DFT results

Mn₂P₃ in Pcca was studied in DFT (r2SCAN) (remark: the magnetic order is undecided), where its total magnetic moment per atom equals 0.0 μ_B/atom. Within r²SCAN+rVV10, Ba₂ScO₃I in P4/nmm is found to have a total magnetic moment per atom of 0.0 μ_B/atom. Y₂CdS₄ thiospinel was studied in r²SCAN+rVV10, where its total magnetic moment per atom equals 0.0 μ_B/atom. Within DFT (r2SCAN), Pa₄VSeS₄ in R3m (remark: the magnetic order is undecided) is found to have a total magnetic moment per atom of 0.1 μ_B/atom.